Relaxed structures from a DFT study of these cases:
- N on Si's site with added H near the interface of Si4O5N2 on Si(001)
- N on Si's site near the interface of Si4O5N2 on Si(001)

They can include metastable forms and reference structures, such as a clean host or a free molecule. Learned potentials proposed many of the starting structures, and made any amorphous part.

A periodic cell (H7N23O54Si153, charge +1, net moment 1 μB), relaxed in r2SCAN:
237
Lattice="11.5491 0 0 0 11.5491 0 -0.5436 -0.5228 28.8671" pbc="T T T"
O 10.906 7.294 0.172
O 0.377 11.347 0.323
O 3.285 11.323 0.343
Si 10.281 11.421 0.5
Si 2.186 3.548 0.645
Si 9.29 3.845 0.573
O 5.126 6.018 0.598
Si 4.931 11.252 0.62
Si 4.556 7.532 0.652
Si 5.186 3.274 0.819
Si 9.458 7.442 1.003
Si 2.253 7.584 1.017
Si 1.827 11.348 1.134
Si 9.538 1.79 1.824
O 5.532 8.069 1.845
Si 5.448 5.23 2.039
Si 1.769 5.519 2.033
Si 9.523 9.576 1.966
Si 5.464 1.454 2.144
Si 9.357 5.516 2.24
Si 1.81 1.831 2.25
Si 5.508 9.657 2.298
Si 1.79 9.411 2.394
Si 7.555 1.717 3.269
Si 11.322 1.86 3.43
Si 11.375 5.548 3.444
Si 7.361 5.602 3.418
Si 7.588 9.65 3.401
Si 3.624 5.548 3.511
Si 11.304 9.456 3.524
Si 3.673 1.719 3.636
Si 3.659 9.558 3.751
Si 7.446 3.648 4.735
Si 7.459 7.606 4.713
Si 7.546 -0.068 4.829
Si 11.319 7.494 4.829
Si 11.324 11.444 4.806
Si 3.661 3.681 4.931
Si 11.328 3.7 4.896
Si 3.667 7.502 4.888
Si 3.61 11.44 5.065
Si 9.359 7.527 6.147
Si 9.428 -0.106 6.21
Si 5.605 3.67 6.231
Si 9.336 3.696 6.179
Si 1.701 7.53 6.197
Si 5.606 7.553 6.201
Si 5.624 11.425 6.238
Si 1.712 3.678 6.255
Si 1.634 11.434 6.266
Si 1.673 9.472 7.548
Si 9.377 9.474 7.52
Si 1.688 1.776 7.633
Si 5.58 1.767 7.613
Si 9.37 1.792 7.592
Si 1.706 5.626 7.595
Si 5.601 5.625 7.572
Si 9.336 5.625 7.559
Si 5.573 9.481 7.571
Si 3.646 1.743 8.95
Si 11.297 1.807 8.935
Si 3.662 5.641 8.942
Si 11.287 5.605 8.902
Si 3.608 9.496 8.893
Si 7.479 9.488 8.948
Si 11.297 9.487 8.884
Si 7.461 1.73 9.002
Si 7.459 5.652 9.005
Si 11.265 -0.13 10.249
Si 11.267 7.558 10.207
Si 3.61 -0.177 10.321
Si -0.19 3.696 10.312
Si 3.662 3.678 10.276
Si 7.492 3.679 10.299
Si 3.606 7.606 10.288
Si 7.409 7.618 10.363
Si 7.406 11.35 10.409
Si 1.636 -0.12 11.591
Si 9.422 3.646 11.631
Si 5.574 3.67 11.648
Si 1.623 7.521 11.563
Si 9.397 7.613 11.621
Si 9.394 -0.14 11.685
Si 1.768 3.662 11.67
Si 5.457 7.725 11.767
Si 5.439 11.296 11.829
Si 9.482 5.626 12.837
Si 1.523 9.473 12.842
Si 5.53 5.684 12.853
Si 5.561 1.745 13.035
Si 1.763 5.622 12.964
Si 1.758 1.727 13.062
Si 9.451 1.767 13.076
Si 9.378 9.504 13.053
Si 5.454 9.501 13.513
H 2.757 9.451 13.649
Si 7.523 5.791 14.04
Si -0.205 5.471 14.246
Si 3.72 5.77 14.322
Si 7.489 1.729 14.404
Si -0.242 9.444 14.369
Si 3.701 1.634 14.455
Si -0.154 1.726 14.458
Si 7.57 9.635 14.564
N 4.366 9.43 14.999
Si 7.349 3.877 15.284
Si -0.068 7.408 15.507
Si 7.612 7.55 15.603
Si 3.661 3.782 15.702
Si 3.929 11.052 15.749
Si -0.124 -0.235 15.8
Si -0.217 3.657 15.83
Si 3.963 7.786 15.776
Si 7.692 -0.011 16.078
Si 9.102 3.877 16.745
Si 5.638 4.475 16.794
Si 1.847 7.057 16.826
Si 9.569 7.094 16.788
Si 1.905 -0.086 16.95
H 2.18 1.397 16.886
Si 5.843 6.84 16.949
Si 1.806 4.423 17.023
Si 5.664 -0.092 17.34
N 9.329 5.44 17.408
Si 9.746 -0.047 17.477
O 8.33 2.778 17.763
O 1.451 7.897 18.187
O 6.056 3.952 18.328
O 5.465 10.08 18.274
N 5.681 1.337 18.403
N 9.825 7.635 18.43
O 10.268 1.131 18.515
O 2.037 3.739 18.506
O 6.327 6.978 18.512
O 9.523 10.232 18.462
Si 6.927 2.601 18.588
Si 9.73 6.005 18.954
Si 1.896 -0.092 19.323
Si 9.427 8.939 19.434
O 11.155 5.42 19.452
N 3.61 -0.121 19.598
O 3.469 8.652 19.586
Si 4.484 9.922 19.588
Si 1.855 8.369 19.679
Si 4.577 1.311 19.776
N 1.099 1.475 19.858
Si 7.172 7.066 19.897
Si 10.921 1.326 20.008
Si 1.97 3.037 19.979
N 7.838 8.665 20.024
O 7.436 2.312 20.088
N 8.512 5.921 20.125
N 1.231 9.978 20.059
N 3.522 2.519 20.541
O 1.384 7.084 20.637
O 7.595 -0.307 20.803
Si 0.475 5.684 20.804
O 10.407 9.034 20.775
O 10.665 0.002 20.889
O 10.207 2.502 20.878
O 1.358 4.275 20.939
H 6.171 6.84 20.939
O 5.448 9.697 20.864
Si 7.059 9.741 21.088
Si 7.086 1.182 21.223
Si -0.059 10.197 21.182
N 5.403 1.157 21.331
Si 9.044 5.641 21.731
N 10.783 5.865 22.026
H 2.926 0.526 22.067
Si 3.911 1.612 22.057
Si 9.304 2.666 22.244
O 8.666 4.146 22.212
O 8.046 1.648 22.435
O 8.121 6.683 22.564
O 7.37 9.267 22.619
O 0.563 10.382 22.677
Si 7.256 7.811 23.324
O 5.663 7.438 23.369
O 10.221 2.439 23.547
O 3.976 2.042 23.633
Si 10.978 6.16 23.719
H 1.254 4.705 23.76
O 10.814 7.744 24.076
Si 1.024 10.894 24.171
H 7.084 4.371 24.341
N 0.874 5.458 24.318
O 3.238 8.089 24.338
O 2.534 -0.067 24.362
O 9.662 5.531 24.459
O 0.076 0.556 24.654
Si 4.72 7.512 24.684
Si 3.598 1.042 24.904
Si 10.498 1.67 24.937
N 7.849 7.741 24.931
N 0.888 9.486 25.131
N 7.121 4.942 25.174
Si 8.398 6.077 25.32
Si 10.915 8.756 25.347
O 4.926 0.274 25.427
O 4.612 6.024 25.365
O 9.796 9.916 25.438
Si 2.205 8.501 25.543
O 9.21 0.924 25.582
N 5.387 8.614 25.829
O 10.982 2.796 25.982
Si 1.353 5.552 25.973
Si 7.069 8.827 26.04
N 7.277 10.55 26.032
O 3.037 1.956 26.119
Si 5.739 5.141 26.163
O 1.815 7.08 26.224
Si 8.905 11.023 26.234
O 2.48 4.474 26.407
Si 5.937 -0.083 26.659
O 10.883 7.917 26.727
O 2.965 9.381 26.656
N 5.099 3.67 26.797
Si 3.404 3.284 27.006
N 0.009 5.259 27.022
N 8.873 6.146 26.95
Si 4.457 9.097 27.173
O 6.496 1.293 27.315
Si -0.404 3.621 27.352
O 6.29 6.028 27.421
Si 10.46 6.514 27.432
O 7.459 8.377 27.561
O 9.226 11.034 27.833
Si 6.079 2.75 27.926
Si 7.625 6.788 27.945
N 5.095 10.538 27.89
O 0.713 2.821 28.197
O 4.369 7.889 28.228
O 9.892 3.603 28.345
O 7.426 3.45 28.483
H 1.188 7.315 28.533
N 3.182 2.975 28.728

A periodic cell (H7N23O54Si153, charge +1, net moment 1 μB), relaxed in r2SCAN:
237
Lattice="11.5491 0 0 0 11.5491 0 -0.5436 -0.5228 28.8671" pbc="T T T"
O 10.91 7.295 0.173
O 0.385 11.348 0.308
O 3.292 11.323 0.328
Si 10.291 11.419 0.499
Si 2.191 3.551 0.649
Si 9.294 3.844 0.575
O 5.134 6.021 0.593
Si 4.935 11.248 0.623
Si 4.558 7.533 0.653
Si 5.191 3.277 0.824
Si 9.462 7.445 1.007
Si 2.257 7.586 1.016
Si 1.835 11.349 1.125
Si 9.546 1.788 1.815
O 5.53 8.066 1.85
Si 5.454 5.232 2.036
Si 1.775 5.521 2.022
Si 9.535 9.579 1.96
Si 5.469 1.452 2.137
Si 1.82 1.827 2.237
Si 9.362 5.515 2.236
Si 5.515 9.66 2.288
Si 1.799 9.419 2.383
Si 7.563 1.719 3.262
Si 11.332 1.86 3.421
Si 7.367 5.606 3.415
Si 11.383 5.553 3.438
Si 7.597 9.651 3.389
Si 3.629 5.558 3.506
Si 11.316 9.454 3.517
Si 3.68 1.724 3.633
Si 3.669 9.565 3.743
Si 7.46 3.65 4.729
Si 7.469 7.61 4.705
Si 7.555 -0.066 4.817
Si 11.326 7.497 4.819
Si 11.334 11.447 4.79
Si 3.671 3.686 4.918
Si 11.341 3.701 4.88
Si 3.673 7.511 4.876
Si 3.616 11.447 5.053
Si 9.371 7.53 6.142
Si 9.442 -0.106 6.199
Si 1.72 3.682 6.245
Si 5.615 3.674 6.221
Si 9.357 3.701 6.174
Si 1.709 7.533 6.189
Si 5.613 7.557 6.189
Si 5.632 11.427 6.224
Si 1.641 -0.112 6.255
Si 1.678 9.476 7.534
Si 9.396 9.478 7.515
Si 1.694 1.778 7.62
Si 5.593 1.767 7.598
Si 9.391 1.789 7.583
Si 1.714 5.631 7.584
Si 5.615 5.628 7.558
Si 9.355 5.633 7.555
Si 5.585 9.484 7.555
Si 3.655 1.752 8.93
Si 11.317 1.803 8.94
Si 3.671 5.638 8.925
Si 11.305 5.612 8.908
Si 3.616 9.499 8.872
Si 7.491 9.492 8.933
Si 11.317 9.489 8.889
Si 7.477 1.743 8.982
Si 7.473 5.65 8.99
Si 11.29 7.574 10.226
Si 3.625 -0.173 10.293
Si 11.29 -0.139 10.268
Si -0.19 3.697 10.307
Si 3.668 3.68 10.265
Si 7.502 3.682 10.29
Si 3.621 7.608 10.261
Si 7.44 7.618 10.341
Si 7.442 -0.188 10.381
Si 1.686 -0.117 11.615
Si 9.423 3.649 11.628
Si 5.581 3.681 11.633
Si 1.668 7.518 11.583
Si 9.41 7.613 11.627
Si 9.408 -0.137 11.691
Si 1.769 3.661 11.652
Si 5.476 7.707 11.719
Si 5.467 -0.206 11.772
Si 9.478 5.625 12.841
Si 5.539 5.689 12.849
Si 1.482 9.472 12.832
Si 5.567 1.761 13.028
Si 1.751 5.604 12.966
Si 1.748 1.745 13.067
Si 9.444 1.773 13.077
Si 9.367 9.506 13.059
Si 5.492 9.527 13.374
Si 7.521 5.791 14.04
Si -0.214 5.459 14.248
Si 3.712 5.725 14.298
H 3.246 9.432 14.261
Si 3.696 1.692 14.436
Si 7.483 1.735 14.402
Si -0.24 9.439 14.39
Si -0.166 1.727 14.455
Si 7.538 9.64 14.576
N 4.134 9.47 14.819
Si 7.343 3.882 15.289
Si -0.093 7.393 15.514
Si 7.599 7.55 15.603
Si 3.644 3.789 15.722
Si -0.144 -0.228 15.806
Si -0.242 3.646 15.839
Si 3.892 7.627 15.828
Si 3.882 11.182 15.764
Si 7.681 -0.002 16.083
Si 9.087 3.875 16.751
Si 5.628 4.464 16.798
Si 9.549 7.093 16.799
H 2.114 1.44 16.912
Si 1.777 7.003 16.868
Si 1.863 -0.047 16.974
Si 1.77 4.396 17.036
Si 5.856 6.831 16.959
Si 5.666 -0.101 17.34
N 9.313 5.439 17.417
Si 9.732 -0.049 17.486
O 8.316 2.768 17.764
O 1.422 7.885 18.206
O 6.041 3.943 18.332
O 5.435 10.067 18.251
N 5.665 1.325 18.399
N 9.815 7.632 18.436
O 10.261 1.128 18.522
O 2.02 3.719 18.516
O 6.316 6.975 18.521
O 9.51 10.227 18.466
Si 6.914 2.592 18.59
Si 9.724 6.001 18.962
Si 1.883 -0.094 19.345
Si 9.418 8.935 19.442
O 11.153 5.42 19.456
N 3.599 -0.129 19.597
O 3.453 8.644 19.578
Si 4.468 9.914 19.582
Si 1.84 8.363 19.694
Si 4.565 1.303 19.782
N 1.086 1.467 19.879
Si 7.166 7.059 19.91
Si 10.906 1.321 20.02
Si 1.958 3.028 19.995
N 7.828 8.66 20.026
O 7.421 2.303 20.087
N 8.505 5.915 20.131
N 1.22 9.974 20.069
N 3.512 2.51 20.546
O 1.379 7.077 20.651
O 7.585 -0.312 20.799
Si 0.466 5.678 20.815
O 10.398 9.028 20.78
O 5.44 9.691 20.85
O 10.647 -0.007 20.892
O 10.192 2.499 20.883
O 1.349 4.269 20.946
H 6.159 6.832 20.945
Si 7.049 9.737 21.091
Si 7.076 1.176 21.227
Si -0.071 10.193 21.195
N 5.394 1.147 21.331
Si 9.036 5.639 21.742
N 10.775 5.861 22.03
H 2.921 0.518 22.069
Si 3.905 1.604 22.066
O 8.652 4.143 22.216
Si 9.293 2.664 22.255
O 8.035 1.644 22.438
O 8.113 6.691 22.557
O 7.358 9.268 22.62
O 0.557 10.386 22.682
Si 7.249 7.812 23.332
O 5.658 7.437 23.369
O 3.973 2.04 23.634
O 10.213 2.437 23.551
Si 10.976 6.16 23.726
H 1.222 4.674 23.778
O 10.817 7.744 24.075
Si 1.024 10.897 24.18
H 7.087 4.365 24.347
N 0.872 5.456 24.317
O 3.237 8.091 24.336
O 2.534 -0.064 24.362
O 9.653 5.533 24.453
O 0.076 0.561 24.653
Si 4.718 7.512 24.688
Si 3.598 1.042 24.913
Si 10.497 1.672 24.946
N 7.849 7.742 24.932
N 0.888 9.487 25.131
N 7.118 4.945 25.173
Si 8.394 6.077 25.326
Si 10.914 8.757 25.349
O 4.928 0.275 25.425
O 4.61 6.024 25.366
O 9.797 9.918 25.432
Si 2.207 8.502 25.543
O 9.21 0.923 25.585
N 5.387 8.614 25.828
O 10.984 2.802 25.981
Si 1.354 5.551 25.975
Si 7.068 8.829 26.044
N 7.277 10.551 26.028
O 3.036 1.959 26.121
Si 5.738 5.141 26.167
O 1.814 7.08 26.217
Si 8.905 11.021 26.238
O 2.483 4.474 26.403
Si 5.939 -0.082 26.661
O 10.883 7.916 26.725
O 2.967 9.382 26.654
N 5.101 3.67 26.796
Si 3.406 3.287 27.014
N 0.01 5.26 27.021
N 8.876 6.148 26.951
Si 4.459 9.099 27.176
O 6.498 1.296 27.312
Si -0.398 3.621 27.357
O 6.293 6.033 27.418
Si 10.462 6.514 27.435
O 7.462 8.378 27.561
O 9.227 11.027 27.832
Si 6.082 2.752 27.93
N 5.1 10.539 27.887
Si 7.627 6.79 27.95
O 0.721 2.822 28.194
O 4.372 7.888 28.227
O 9.896 3.605 28.344
O 7.432 3.451 28.479
H 1.195 7.314 28.528
N 3.187 2.979 28.729

A periodic cell (H7N23O54Si153, charge -1, net moment 1 μB), relaxed in r2SCAN:
237
Lattice="11.5491 0 0 0 11.5491 0 -0.5436 -0.5228 28.8671" pbc="T T T"
O 10.91 7.3 0.158
O 3.294 11.343 0.317
O 0.39 11.37 0.299
Si 10.294 11.431 0.499
Si 9.297 3.85 0.567
O 5.132 6.035 0.587
Si 4.562 7.549 0.649
Si 4.937 11.261 0.619
Si 2.193 3.568 0.654
Si 5.191 3.29 0.826
Si 9.466 7.46 1
Si 2.263 7.608 1.014
Si 1.839 11.37 1.122
Si 9.553 1.802 1.815
O 5.543 8.086 1.834
Si 5.46 5.249 2.033
Si 1.785 5.542 2.018
Si 9.544 9.594 1.959
Si 5.474 1.465 2.135
Si 1.827 1.845 2.24
Si 9.371 5.529 2.224
Si 5.522 9.677 2.284
Si 1.808 9.443 2.38
Si 7.57 1.738 3.265
Si 11.339 1.883 3.423
Si 7.377 5.625 3.409
Si 11.394 5.581 3.427
Si 7.604 9.671 3.388
Si 3.639 5.578 3.505
Si 11.327 9.479 3.517
Si 3.688 1.742 3.637
Si 3.678 9.586 3.741
Si 7.473 3.672 4.729
Si 7.482 7.629 4.703
Si 11.345 -0.079 4.795
Si 7.567 -0.048 4.821
Si 11.34 7.521 4.815
Si 3.684 3.708 4.92
Si 11.357 3.735 4.87
Si 3.685 7.532 4.875
Si 3.627 -0.083 5.058
Si 9.388 7.561 6.138
Si 5.643 -0.1 6.23
Si 9.454 -0.079 6.205
Si 1.73 3.713 6.243
Si 5.628 3.703 6.224
Si 9.378 3.741 6.164
Si 1.721 7.559 6.189
Si 5.626 7.58 6.189
Si 1.652 -0.089 6.264
Si 1.693 9.497 7.543
Si 9.42 9.5 7.523
Si 1.705 1.812 7.619
Si 5.609 1.796 7.598
Si 9.429 1.837 7.566
Si 1.726 5.659 7.588
Si 5.627 5.658 7.567
Si 9.369 5.67 7.554
Si 5.599 9.505 7.562
Si 3.663 1.791 8.927
Si 7.52 1.813 8.95
Si 11.316 5.644 8.91
Si 3.68 5.677 8.934
Si 3.632 9.522 8.884
Si 7.513 9.519 8.932
Si 11.338 9.501 8.908
Si 11.336 1.814 8.954
Si 7.489 5.709 8.996
Si -0.192 -0.131 10.295
Si 3.652 -0.132 10.284
Si 7.529 -0.114 10.314
Si -0.19 3.725 10.301
Si 3.672 3.717 10.271
Si 7.503 3.741 10.287
Si 3.633 7.636 10.29
Si 11.322 7.585 10.255
Si 7.435 7.664 10.377
Si 5.574 -0.048 11.642
Si 1.76 3.687 11.647
Si 9.422 3.667 11.626
Si 5.583 3.803 11.642
Si 1.686 7.548 11.63
Si 9.427 7.62 11.641
Si 1.741 -0.152 11.663
Si 9.454 -0.152 11.686
Si 5.47 7.83 11.77
Si 9.45 5.629 12.863
Si 5.474 5.793 12.908
Si 1.752 1.764 13.047
Si 9.448 1.765 13.048
Si 5.575 1.863 12.993
Si 1.753 5.606 12.993
Si 1.698 9.456 12.965
Si 9.45 9.494 13.091
Si 5.558 9.816 13.268
Si 7.482 5.8 14.064
Si -0.232 5.426 14.253
Si -0.174 1.686 14.429
Si 7.491 1.733 14.372
Si 3.692 1.872 14.408
Si 3.654 5.751 14.409
Si -0.138 9.389 14.397
N 4.273 10.162 14.423
Si 7.569 9.637 14.537
H 3.946 9.258 14.863
Si 7.32 3.859 15.284
Si -0.118 7.336 15.546
Si 3.941 -0.118 15.607
Si 7.475 7.554 15.636
Si 3.597 3.82 15.75
Si -0.117 -0.264 15.796
Si -0.274 3.576 15.825
Si 3.666 7.518 15.998
Si 7.689 -0.012 16.057
Si 9.066 3.844 16.735
Si 5.623 4.417 16.807
Si 9.472 7.071 16.764
Si 1.916 -0.009 16.903
H 2.011 1.494 16.966
Si 1.679 6.795 16.963
Si 5.704 6.759 16.984
Si 1.671 4.328 17.068
Si 5.637 -0.055 17.283
N 9.294 5.409 17.407
Si 9.737 -0.066 17.455
O 8.317 2.742 17.774
O 5.391 10.091 18.176
O 1.323 7.747 18.274
N 5.678 1.312 18.43
O 6.046 3.92 18.359
N 9.787 7.609 18.409
O 10.26 1.1 18.519
O 1.986 3.636 18.537
O 6.274 6.924 18.534
O 9.509 10.214 18.453
Si 6.919 2.574 18.602
Si 9.719 5.984 18.937
Si 1.88 -0.123 19.29
Si 9.41 8.913 19.408
O 11.143 5.411 19.465
O 3.427 8.627 19.529
Si 4.449 9.896 19.508
N 3.588 -0.145 19.601
Si 1.82 8.319 19.686
Si 4.563 1.277 19.782
N 1.076 1.417 19.898
Si 7.153 7.033 19.882
Si 10.9 1.282 20.011
Si 1.937 2.978 20.011
N 7.821 8.637 19.999
N 1.208 9.946 20.038
O 7.433 2.291 20.107
N 8.504 5.9 20.123
N 3.499 2.478 20.566
O 1.39 7.053 20.714
O 7.577 -0.336 20.797
Si 0.466 5.657 20.817
O 10.39 8.997 20.759
O 5.427 9.663 20.78
O 10.624 -0.037 20.897
O 10.194 2.467 20.884
O 1.332 4.236 20.963
H 6.186 6.822 20.96
Si 7.028 9.711 21.045
Si 7.073 1.153 21.224
Si -0.077 10.165 21.161
N 5.393 1.126 21.344
Si 9.029 5.616 21.722
N 10.764 5.837 22.032
H 2.934 0.472 22.089
Si 3.899 1.574 22.062
Si 9.285 2.641 22.24
O 8.647 4.122 22.212
O 8.036 1.612 22.443
O 8.114 6.652 22.576
O 7.322 9.239 22.586
O 0.559 10.357 22.66
Si 7.237 7.79 23.305
O 5.646 7.407 23.368
O 10.202 2.436 23.55
O 3.953 2.032 23.633
H 1.289 4.749 23.73
Si 10.964 6.149 23.714
O 10.796 7.737 24.062
Si 1.017 10.879 24.149
H 7.077 4.374 24.339
N 0.867 5.459 24.314
O 3.23 8.082 24.334
O 2.523 -0.078 24.373
O 9.66 5.522 24.474
O 0.064 0.542 24.626
Si 4.712 7.507 24.684
Si 3.587 1.037 24.907
Si 10.5 1.663 24.931
N 7.837 7.743 24.915
N 0.88 9.475 25.117
N 7.113 4.947 25.171
Si 8.389 6.082 25.315
Si 10.906 8.748 25.332
O 4.922 0.274 25.418
O 4.602 6.025 25.377
O 9.791 9.911 25.43
Si 2.199 8.497 25.54
O 9.216 0.922 25.589
N 5.38 8.621 25.814
O 11.008 2.78 25.974
Si 1.351 5.548 25.967
Si 7.062 8.832 26.023
N 7.275 10.556 26.018
O 3.036 1.952 26.125
Si 5.736 5.143 26.168
O 1.818 7.075 26.223
Si 8.904 11.019 26.235
O 2.478 4.468 26.395
O 2.961 9.383 26.646
Si 5.936 -0.078 26.652
O 10.883 7.91 26.71
N 5.098 3.671 26.793
N 8.868 6.156 26.944
Si 3.403 3.285 27.012
N 0.004 5.255 27.009
Si 4.455 9.106 27.166
O 6.493 1.3 27.304
Si -0.396 3.614 27.344
O 6.293 6.035 27.418
Si 10.457 6.511 27.422
O 7.454 8.385 27.543
O 9.225 11.023 27.83
Si 6.078 2.754 27.931
Si 7.625 6.801 27.945
N 5.096 10.544 27.877
O 0.72 2.832 28.2
O 4.374 7.893 28.212
O 9.885 3.594 28.314
O 7.429 3.454 28.476
H 1.198 7.333 28.526
N 3.187 2.989 28.727

A periodic cell (H7N23O54Si153), relaxed in r2SCAN:
237
Lattice="11.5491 0 0 0 11.5491 0 -0.5436 -0.5228 28.8671" pbc="T T T"
O 10.903 7.296 0.171
O 0.377 11.345 0.302
O 3.281 11.316 0.322
Si 10.283 11.417 0.503
Si 9.287 3.838 0.576
O 5.124 6.019 0.587
Si 4.924 11.247 0.628
Si 2.184 3.547 0.651
Si 4.548 7.53 0.653
Si 5.184 3.277 0.826
Si 9.458 7.442 1.016
Si 2.248 7.582 1.025
Si 1.826 11.345 1.128
Si 9.538 1.785 1.82
O 5.536 8.069 1.83
Si 5.446 5.233 2.035
Si 1.767 5.514 2.028
Si 9.526 9.577 1.967
Si 5.459 1.451 2.137
Si 1.811 1.823 2.239
Si 9.354 5.509 2.238
Si 5.509 9.657 2.291
Si 1.79 9.417 2.389
Si 7.553 1.715 3.268
Si 11.324 1.857 3.429
Si 11.374 5.548 3.446
Si 7.358 5.603 3.418
Si 7.587 9.648 3.399
Si 3.624 5.552 3.51
Si 11.308 9.451 3.527
Si 3.671 1.72 3.638
Si 3.663 9.558 3.746
Si 7.449 3.647 4.734
Si 7.461 7.604 4.714
Si 7.547 -0.069 4.827
Si 11.317 7.492 4.829
Si 11.326 11.443 4.801
Si 3.664 3.681 4.926
Si 11.329 3.697 4.89
Si 3.666 7.505 4.883
Si 3.61 11.442 5.058
Si 9.432 -0.108 6.211
Si 5.607 3.671 6.233
Si 9.34 3.697 6.183
Si 1.701 7.53 6.199
Si 9.362 7.525 6.154
Si 5.605 7.553 6.201
Si 5.623 11.423 6.235
Si 1.712 3.678 6.252
Si 1.636 11.43 6.264
Si 1.672 9.471 7.548
Si 9.387 9.473 7.527
Si 1.686 1.775 7.627
Si 5.583 1.764 7.611
Si 9.38 1.789 7.594
Si 1.706 5.625 7.593
Si 5.605 5.626 7.574
Si 9.347 5.627 7.57
Si 5.572 9.48 7.57
Si 3.643 1.74 8.943
Si 11.306 1.794 8.947
Si 3.66 5.643 8.94
Si 11.3 5.617 8.921
Si 3.609 9.495 8.894
Si 7.482 9.487 8.946
Si 11.305 9.484 8.899
Si 7.466 1.729 9
Si 7.463 5.653 9.009
Si 11.308 7.572 10.245
Si 3.594 -0.174 10.318
Si 11.299 -0.14 10.277
Si -0.185 3.693 10.31
Si 3.657 3.675 10.268
Si 7.494 3.675 10.302
Si 3.592 7.603 10.29
Si 7.42 7.622 10.37
Si 7.415 11.346 10.408
Si 1.658 -0.206 11.649
Si 5.567 3.67 11.642
Si 9.426 3.651 11.63
Si 1.65 7.608 11.635
Si 9.413 7.623 11.623
Si 9.407 -0.15 11.681
Si 1.77 3.658 11.67
Si 5.448 7.73 11.75
Si 5.432 11.289 11.805
Si 9.487 5.632 12.838
Si 5.527 5.689 12.843
Si 1.763 5.634 12.942
Si 1.761 1.705 13.046
Si 5.551 1.732 13.021
Si 1.865 9.479 13.032
Si 9.46 1.764 13.065
Si 9.426 9.506 13.067
Si 5.381 9.503 13.474
Si 7.519 5.79 14.025
Si -0.195 5.481 14.239
Si 3.713 5.764 14.305
Si -0.116 9.443 14.291
Si -0.147 1.725 14.448
Si 7.485 1.744 14.37
Si 3.697 1.632 14.451
Si 7.537 9.629 14.51
N 4.362 9.419 15.03
Si 7.353 3.88 15.28
Si -0.067 7.43 15.492
Si 7.597 7.558 15.584
Si 3.656 3.78 15.697
Si 3.876 11.017 15.725
Si -0.135 -0.257 15.769
Si -0.217 3.658 15.817
Si 3.931 7.771 15.754
Si 7.704 -0.011 16.026
Si 9.113 3.89 16.724
Si 5.632 4.467 16.781
Si 1.837 7.038 16.809
Si 9.562 7.11 16.75
Si 1.876 -0.067 16.93
H 2.178 1.411 16.915
Si 5.818 6.825 16.907
Si 1.797 4.423 17.004
Si 5.656 0.018 17.226
Si 9.744 -0.032 17.439
N 9.319 5.459 17.395
O 8.346 2.801 17.775
O 1.48 7.883 18.193
O 6.051 3.962 18.337
N 5.683 1.348 18.388
N 9.809 7.657 18.411
O 5.539 10.046 18.36
O 9.482 10.262 18.45
O 10.267 1.133 18.503
O 2.025 3.739 18.502
O 6.289 7.037 18.493
H 6.367 9.529 18.503
Si 6.941 2.625 18.578
Si 9.722 6.026 18.929
Si 1.869 -0.097 19.288
Si 9.41 8.96 19.399
O 11.136 5.432 19.451
N 3.615 -0.134 19.56
Si 1.827 8.355 19.686
O 3.457 8.64 19.665
Si 4.425 9.922 19.714
Si 4.574 1.322 19.755
N 1.091 1.467 19.857
Si 7.151 7.068 19.869
Si 10.909 1.326 19.993
Si 1.954 3.035 19.963
N 7.775 8.715 19.952
O 7.427 2.314 20.082
N 8.502 5.954 20.111
N 1.214 9.973 20.053
N 3.507 2.506 20.527
O 1.361 7.081 20.653
O 7.589 -0.301 20.812
Si 0.455 5.676 20.803
O 10.363 9.048 20.761
O 10.648 0.005 20.879
O 10.199 2.5 20.873
O 1.34 4.267 20.933
H 6.163 6.856 20.927
O 5.45 9.708 20.928
Si 7.076 9.75 21.121
Si 7.077 1.195 21.219
Si -0.082 10.198 21.173
N 5.394 1.15 21.309
Si 9.032 5.646 21.718
H 2.931 0.496 22.041
Si 3.899 1.598 22.042
N 10.766 5.861 22.023
Si 9.296 2.671 22.238
O 8.65 4.147 22.182
O 8.031 1.658 22.434
O 8.104 6.68 22.552
O 7.417 9.254 22.623
O 0.544 10.378 22.665
Si 7.258 7.8 23.339
O 5.659 7.462 23.361
O 10.204 2.448 23.546
O 3.963 2.029 23.612
Si 10.964 6.155 23.72
H 1.216 4.677 23.766
O 10.801 7.74 24.068
Si 1.009 10.892 24.163
O 2.52 -0.065 24.345
N 0.862 5.454 24.31
O 3.235 8.09 24.326
H 7.091 4.349 24.351
O 9.645 5.526 24.45
O 0.061 0.559 24.633
Si 4.717 7.516 24.684
Si 3.589 1.038 24.9
Si 10.487 1.672 24.937
N 7.844 7.733 24.939
N 0.878 9.482 25.116
N 7.115 4.937 25.172
O 4.614 6.022 25.347
Si 8.391 6.066 25.333
Si 10.904 8.752 25.343
O 4.917 0.267 25.412
O 9.789 9.915 25.428
Si 2.2 8.501 25.532
O 9.201 0.918 25.573
N 5.38 8.613 25.828
O 10.977 2.796 25.977
Si 1.345 5.547 25.97
Si 7.061 8.824 26.049
N 7.269 10.547 26.024
O 3.031 1.961 26.104
Si 5.732 5.137 26.163
O 1.808 7.078 26.204
Si 8.897 11.018 26.238
O 2.478 4.472 26.39
O 2.959 9.386 26.637
Si 5.925 -0.087 26.657
O 10.877 7.91 26.718
N 5.093 3.668 26.791
Si 3.398 3.284 27.011
N 0.003 5.255 27.014
N 8.871 6.143 26.954
Si 4.446 9.097 27.176
O 6.481 1.295 27.298
Si -0.404 3.616 27.356
O 6.289 6.034 27.408
Si 10.458 6.511 27.437
O 7.457 8.374 27.562
O 9.222 11.027 27.828
Si 6.073 2.749 27.932
N 5.087 10.536 27.882
Si 7.623 6.784 27.958
O 0.72 2.82 28.186
O 4.347 7.878 28.212
O 9.89 3.599 28.34
O 7.431 3.443 28.466
H 1.193 7.305 28.533
N 3.18 2.975 28.722
